r2SCAN+SOC run on monoclinic CsAuCl₄ (cesium gold chloride) in C2/c, No. 15, hole carriers finished: maximum S²σ/τ at 600 K = 18 ×10¹⁰ W/(m K² s)
HSE06+SOC run on monoclinic FH₃KO₄P in P2₁/c, No. 14, hole carriers (remark: The holes are so heavy that they may hop rather than move in bands, which the calculation assumes) finished: maximum S²σ/τ at 900 K = 2.6 ×10¹⁰ W/(m K² s)
HSE06+SOC run on cubic LaInF₆ (lanthanum indium fluoride) in Fm3̄m, No. 225, electron carriers finished: maximum S²σ/τ at 300 K = 3.4 ×10¹⁰ W/(m K² s), maximum S²σ/τ at 600 K = 9.3 ×10¹⁰ W/(m K² s), maximum S²σ/τ at 900 K = 16 ×10¹⁰ W/(m K² s)
HSE06+SOC run on hexagonal Nb₄AlC₃ (niobium aluminum carbide) in P6₃/mmc, No. 194, electron carriers finished: maximum S²σ/τ at 300 K = 5.0 ×10¹⁰ W/(m K² s), maximum S²σ/τ at 600 K = 18 ×10¹⁰ W/(m K² s), maximum S²σ/τ at 900 K = 33 ×10¹⁰ W/(m K² s)
r2SCAN+SOC run on BaCa2Te3 in P-3m1, holes finished: maximum S²σ/τ at 900 K = 22 ×10¹⁰ W/(m K² s)
HSE06+SOC run on rhombohedral As₄Ga₄HgS in R3m, No. 160, hole carriers finished: (S²σ/τ)_max at T = 600 K subject to abs(S) ≥ 100 μV/K = 16 ×10¹⁰ W/(m K² s)
HSE06+SOC run on cubic LaAu₃Sc₄O₁₂ (lanthanum gold scandium oxide) in Im3̄, No. 204, hole carriers finished: maximum S²σ/τ at 300 K = 25 ×10¹⁰ W/(m K² s), maximum S²σ/τ at 600 K = 26 ×10¹⁰ W/(m K² s), maximum S²σ/τ at 900 K = 25 ×10¹⁰ W/(m K² s)
r2SCAN+SOC run on orthorhombic CaSn₄Se₅ (calcium tin selenide) in Immm, No. 71, electron carriers (remark: The undoped crystal's own electrons and holes change the coefficient by 10 μV/K or more up to 10¹⁸ per cm³ at 300 K, up to 10¹⁹ at 600 K and up to 10²⁰ at 900 K, and the second set's often at heavier doping and lower temperature too. Those values, of which some even have their sign reversed, hang on the gap, and on giving electrons and holes the same relaxation time. r2SCAN usually makes a gap too narrow. HSE06 gives these bands a gap of 0.23 eV) finished: (S²σ/τ)_max at T = 300 K subject to abs(S) ≥ 100 μV/K = 7.9 ×10¹⁰ W/(m K² s), (S²σ/τ)_max at T = 900 K subject to abs(S) ≥ 100 μV/K = 50 ×10¹⁰ W/(m K² s)
HSE06+SOC run on rhombohedral Bi₂Ge₃Se₆ in R3m, No. 160, hole carriers finished: maximum S²σ/τ at 300 K = 0.13 ×10¹⁰ W/(m K² s), maximum S²σ/τ at 600 K = 0.18 ×10¹⁰ W/(m K² s), maximum S²σ/τ at 900 K = 0.41 ×10¹⁰ W/(m K² s)
HSE06+SOC run on monoclinic Ge₃Se₂Te in P2₁/m, No. 11, electron carriers finished: maximum S²σ/τ at 300 K = 17 ×10¹⁰ W/(m K² s), maximum S²σ/τ at 600 K = 46 ×10¹⁰ W/(m K² s), maximum S²σ/τ at 900 K = 74 ×10¹⁰ W/(m K² s)
HSE06+SOC run on monoclinic BiAlS₃ (bismuth aluminum sulfide) in P2₁/c, No. 14, hole carriers finished: maximum S²σ/τ at 900 K = 38 ×10¹⁰ W/(m K² s)
HSE06+SOC run on trigonal Mo₂Se₄Te₂W in P3m1, No. 156, electron carriers finished: (S²σ/τ)_max at T = 300 K subject to abs(S) ≥ 100 μV/K = 2.3 ×10¹⁰ W/(m K² s), (S²σ/τ)_max at T = 600 K subject to abs(S) ≥ 100 μV/K = 11 ×10¹⁰ W/(m K² s)
r2SCAN+SOC run on hexagonal S₃SeW₂ in P6̄m2, No. 187, hole carriers (remark: The undoped crystal's own electrons and holes change the coefficient by 10 μV/K or more up to 10¹⁸ per cm³ at 900 K, and the second set's often at heavier doping and lower temperature too. Those values hang on the gap, and on giving electrons and holes the same relaxation time. r2SCAN usually makes a gap too narrow. HSE06 gives these bands a gap of 1.14 eV) finished: maximum S²σ/τ at 900 K = 17 ×10¹⁰ W/(m K² s)
r2SCAN+SOC run on monoclinic YSe₂ (yttrium selenide) in P2₁/c, No. 14, electron carriers (remark: The undoped crystal's own electrons and holes change the coefficient by 10 μV/K or more up to 10¹⁸ per cm³ at 300 K, up to 10¹⁹ at 600 K and up to 10²⁰ at 900 K, and the second set's often at heavier doping and lower temperature too. Those values, of which some even have their sign reversed, hang on the gap, and on giving electrons and holes the same relaxation time. r2SCAN usually makes a gap too narrow. HSE06 gives these bands a gap of 0.54 eV) finished: maximum S²σ/τ at 600 K = 24 ×10¹⁰ W/(m K² s), maximum S²σ/τ at 900 K = 42 ×10¹⁰ W/(m K² s)
r2SCAN+SOC run on hexagonal MoTe₂ (molybdenum telluride) in P6̄m2, No. 187, electron carriers (remark: The undoped crystal's own electrons and holes change the coefficient by 10 μV/K or more up to 10¹⁹ per cm³ at 900 K, and the second set's often at heavier doping and lower temperature too. Those values hang on the gap, and on giving electrons and holes the same relaxation time. r2SCAN usually makes a gap too narrow. HSE06 gives these bands a gap of 1.17 eV) finished: maximum S²σ/τ at 300 K = 22 ×10¹⁰ W/(m K² s), maximum S²σ/τ at 600 K = 52 ×10¹⁰ W/(m K² s)
HSE06+SOC run on MoCr2Si6 in C222, electrons finished: (S²σ/τ)_max at T = 300 K subject to abs(S) ≥ 100 μV/K = 9.5 ×10¹⁰ W/(m K² s)
HSE06+SOC run on half-Heusler CoSnV, hole carriers finished: maximum S²σ/τ at 300 K = 47 ×10¹⁰ W/(m K² s), maximum S²σ/τ at 600 K = 100 ×10¹⁰ W/(m K² s), maximum S²σ/τ at 900 K = 120 ×10¹⁰ W/(m K² s)
r2SCAN+SOC run on orthorhombic BaLa₂In₂S₇ (barium lanthanum indium sulfide) in Pbam, No. 55, hole carriers finished: maximum S²σ/τ at 300 K = 14 ×10¹⁰ W/(m K² s), maximum S²σ/τ at 600 K = 23 ×10¹⁰ W/(m K² s), maximum S²σ/τ at 900 K = 28 ×10¹⁰ W/(m K² s)
HSE06+SOC run on triclinic Ba₃O₁₁Te₄ in P1̄, No. 2, hole carriers (remark: The holes are so heavy that they may hop rather than move in bands, which the calculation assumes) finished: maximum S²σ/τ at 300 K = 4.2 ×10¹⁰ W/(m K² s), maximum S²σ/τ at 600 K = 4.5 ×10¹⁰ W/(m K² s), maximum S²σ/τ at 900 K = 4.0 ×10¹⁰ W/(m K² s)
HSE06+SOC run on trigonal Bi₂Ge₂Se₅ in P3̄m1, No. 164, electron carriers finished: maximum S²σ/τ at 600 K = 19 ×10¹⁰ W/(m K² s), maximum S²σ/τ at 900 K = 37 ×10¹⁰ W/(m K² s)
HSE06+SOC run on rhombohedral SSb₂Se₂ in R3m, No. 160, hole carriers finished: (S²σ/τ)_max at T = 300 K subject to abs(S) ≥ 100 μV/K = 23 ×10¹⁰ W/(m K² s)
HSE06+SOC run on rhombohedral Ba₃Y₄O₉ (barium yttrium oxide) in R32, No. 155, hole carriers (remark: The holes are so heavy that they may hop rather than move in bands, which the calculation assumes) finished: maximum S²σ/τ at 600 K = 12 ×10¹⁰ W/(m K² s)
r2SCAN+SOC run on monoclinic Lu₂WO₆ (lutetium tungsten oxide) in P2/c, No. 13, electron carriers (remark: The electrons are so heavy that they may hop rather than move in bands, which the calculation assumes) finished: maximum S²σ/τ at 900 K = 9.9 ×10¹⁰ W/(m K² s)
HSE06+SOC run on tetragonal GaNbO₄ (gallium niobium oxide) in I4̄, No. 82, electron carriers finished: maximum S²σ/τ at 300 K = 7.6 ×10¹⁰ W/(m K² s)
HSE06+SOC run on tetragonal MgP₂ (magnesium phosphide) in P4₃2₁2, No. 96, electron carriers finished: maximum S²σ/τ at 300 K = 6.1 ×10¹⁰ W/(m K² s), maximum S²σ/τ at 600 K = 14 ×10¹⁰ W/(m K² s), maximum S²σ/τ at 900 K = 23 ×10¹⁰ W/(m K² s)
HSE06+SOC run on trigonal GeInO₆Ta in P3̄1c, No. 163, hole carriers finished: maximum S²σ/τ at 900 K = 38 ×10¹⁰ W/(m K² s)
HSE06+SOC run on trigonal As₄Se₇Sn in P3̄m1, No. 164, electron carriers finished: maximum S²σ/τ at 900 K = 51 ×10¹⁰ W/(m K² s)
HSE06+SOC run on 33R-CSi, electron carriers finished: maximum S²σ/τ at 600 K = 32 ×10¹⁰ W/(m K² s), maximum S²σ/τ at 900 K = 54 ×10¹⁰ W/(m K² s)
r2SCAN+SOC run on rhombohedral Bi₂MgTe₄ (bismuth magnesium telluride) in R3̄m, No. 166, hole carriers (remark: The undoped crystal's own electrons and holes change the coefficient by 10 μV/K or more up to 10¹⁹ per cm³ at 600 K and up to 10²⁰ at 900 K, and the second set's often at heavier doping and lower temperature too. Those values, of which some even have their sign reversed, hang on the gap, and on giving electrons and holes the same relaxation time. r2SCAN usually makes a gap too narrow. HSE06 gives these bands a gap of 0.32 eV) finished: maximum S²σ/τ at 600 K = 37 ×10¹⁰ W/(m K² s), maximum S²σ/τ at 900 K = 58 ×10¹⁰ W/(m K² s)
HSE06+SOC run on anticotunnite Cs₂S, electron carriers finished: maximum S²σ/τ at 300 K = 2.6 ×10¹⁰ W/(m K² s), maximum S²σ/τ at 600 K = 9.1 ×10¹⁰ W/(m K² s), maximum S²σ/τ at 900 K = 17 ×10¹⁰ W/(m K² s)
HSE06+SOC run on 4H-Ge, electron carriers finished: (S²σ/τ)_max at T = 300 K subject to abs(S) ≥ 100 μV/K = 22 ×10¹⁰ W/(m K² s)
HSE06+SOC run on monoclinic B₂O₅Sr₂ in P2₁/c, No. 14, hole carriers finished: maximum S²σ/τ at 900 K = 9.9 ×10¹⁰ W/(m K² s)